DFT results

Cs2AcLaSeS3 [Pm] by PET-MAD-S 1.6 (machine-learned potential) => formation enthalpy -2.18 eV atom⁻¹
LiLa2CuO2S2 [No. 115] by AM05 => calculated Eg 2.03 eV
RbCa2Cl5 [No. 71], external pressure of 6 GPa by DFT-PBEsol => cell volume per atom 22.5 Å³/atom
SrZrPd2 [No. 123], -0.5% (001) biaxial strain by DFT-r2SCAN => lowest zone-center optical phonon frequency (negative if imaginary) 63.20 cm-1
LiCa4P3N6 [No. 229] by SevenNet-0 (machine-learned potential) => formation enthalpy -0.70 eV atom⁻¹
RaAl2Br6 [R3] by LAK (remark: doubtful) => hole effective mass (harmonic mean over directions) 2.109 m_e
Mg2ScWS6 [R3] by DFT-r2SCAN => calculated Eg 0.00 eV
Pb2CdSnSe4 [R3m], -0.8% uniaxial strain along [0001] by DFT-PBEsol => energy relative to the unstrained structure 0.249 meV atom⁻¹, applied uniaxial stress (σ > 0 for tension) -0.377 GPa
NbPt [No. 38], uniaxially strained by +1% along [001], zero transverse strain by r²SCAN+SOC => electronic density of states near the Fermi level (within about 0.2 eV) 0.868 states/eV per atom
LiRbNa2S2 [No. 99] by WC => lowest zone-center optical phonon frequency (negative if imaginary) -111.0 cm-1
Be3CdSeTe3 [No. 160] by DFT-HSE06 => calculated min. direct gap 1.742 eV, hole effective mass (harmonic mean over directions) 0.371 m_e
ordered Mg1.5Zn0.5Ag [No. 65] by DFT-PBEsol => cell volume per atom 17.5 Å³/atom
MgTiN2 [No. 62] by DFT-r2SCAN => cell volume per atom 11.4 Å³/atom
Ru2Pt [No. 139] by vdW-DF-C09 => formation enthalpy -0.01 eV atom⁻¹
GaGeO3 [No. 162], ε_[11-20] = -1.2%, uniaxial by MVS => calculated min. direct gap 3.897 eV
Cu2ScAlSe4 [No. 121] by DFT-r2SCAN => mass density 4.679 g/cc, average distance from each atom to its closest neighbor 2.430 Å, a-axis lattice constant 5.761 Å, unit-cell edge length c 11.02 Å, average of the 4 shortest interatomic distances from the Sc site 2.587 Å